Computed values

DFT (r2SCAN) predicts that LaMgNiGe₂ (lanthanum magnesium nickel germanide) (P4/nmm) has a reflectance at 450 nm of 47 %, a reflectance at 550 nm of 52 %, a reflectance at 633 nm of 50 % and a reflectance at 650 nm of 50 %. DFT (r2SCAN) gives NaYTe₄O₁₀ (P4₂/nbc) an Y 4d PDOS per atom integrated over occupied states of 1.1, a centroid of the occupied Y 4d PDOS (E_VBM = 0) of -2.90 eV, a Te 5s PDOS per atom integrated over occupied states of 1.3, a centroid of the occupied Te 5s PDOS (E_VBM = 0) of -7.80 eV, a Te 5p PDOS per atom integrated over occupied states of 1.9 and a centroid of the occupied Te 5p PDOS (E_VBM = 0) of -3.84 eV. DFT (r2SCAN) predicts that Mo₂GaB (molybdenum gallium boride) (P6₃/mmc) has a reflectance at 450 nm of 45 %, a reflectance at 550 nm of 43 %, a reflectance at 633 nm of 46 % and a reflectance at 650 nm of 48 %. DFT (r2SCAN) gives LuCuW₂O₈ (lutetium copper tungsten oxide) (P2/c) a Lu 5d PDOS per atom integrated over occupied states of 1.1, a centroid of the occupied Lu 5d PDOS (E_VBM = 0) of -5.90 eV, a Lu 4f PDOS per atom integrated over occupied states of 14, a centroid of the occupied Lu 4f PDOS (E_VBM = 0) of -4.40 eV, a Cu 3d PDOS per atom integrated over occupied states of 9.7 and a centroid of the occupied Cu 3d PDOS (E_VBM = 0) of -0.81 eV.